Compound; System; Functional; Remark; Result
OH-terminated anatase TiO₂(001) (4.7 terminal OH nm⁻²); C atom (bonded to 3 H and C) of intact adsorbed HexSH, surface coverage 0.78 nm⁻²; r2SCAN+rVV10; the real surface's full reconstruction is left out; "d_C-H 1.09 Å; length of the C–C bond 1.52 Å; Δz above the uppermost heavy atom of the adsorbate-free surface 2.2 Å"
Cl on O's site in amorphous In-Zn oxide (In:Zn = 2:1); -; DFT-HSE06; "a learned potential made the glass; not checked against measurements; only 4 of 8 sites gave a value; a lower hop is often missed; one hop doesn't show how mobile it is; the sites that gave a value needn't be typical"; SD of the lowest hop barrier over sites, Cl hopping at charge +1 0.97 eV